formula, space group, case, functional, remark, result, experimental value
B₂Te₅, "I4/m, tetragonal", -, HSE06@PBE, -, calculated smallest direct gap 1.593 eV, -
SbNbC₂, "R3m, rhombohedral", -, DFT (LDA), -, hole mass (harmonic mean over directions) 0.497 m_e, -
IrNi₂Si₆, "P3̄m1, trigonal", -, SevenNet-0 (machine-learned potential), -, energy of formation -0.4 eV per atom, -
HfTaO₄, "P2₁/c, monoclinic", -, DFT-r2SCAN, doubtful: it includes the strain energy of another functional's geometry, energy of formation -3.3 eV per atom, -
PtPdGeSi, Pmc21, -, LAK, -, density of states within about 0.2 eV of the Fermi level 0.260 states/eV per atom, -
Sn4Se5S3, Cm, +3% uniaxial strain along [001], PBE+D3(BJ), -, calculated smallest direct gap 0.848 eV, -
ordered K₀.₅Li₀.₅Te, "P6₃/mmc, hexagonal", -, DFT-PBEsol, -, lowest optical phonon at the zone centre (negative if imaginary) -37.73 cm⁻¹, -
ZrMoN₂, "P6̄m2, hexagonal", biaxially strained by -1.5% in the (0001) plane, DFT (LDA), -, calculated band gap 0.0 eV, -
TiTaC, "Imma, orthorhombic", -, DFT-PBEsol, -, lattice constant a 6.137 Å; lattice constant b 6.177 Å; lattice constant c 8.357 Å; density 10.10 g/cm³; mean distance to the nearest neighbour 2.115 Å; shortest distance from Ti to its first shell of neighbours 2.112 Å, -
Sc4GaN5, C2/m, -, DFT-PBEsol, -, mean electron mass 0.29 electron masses, -
hexagonal diamond Si, -, biaxially strained by +4.5% in the (0001) plane, optB86b-vdW, doubtful: the gap is so narrow that the bands may be inverted, hole mass (harmonic mean over directions) 0.229 m_e, "unstrained Si (diamond, Fd-3m): hole mass = 0.5 m_e (298 K)"
ordered GaTe₀.₇₅Se₀.₂₅, "P6̄m2, hexagonal", -, PET-MAD-S 1.6+D3(BJ) (machine-learned potential), -, bulk modulus 28 GPa, -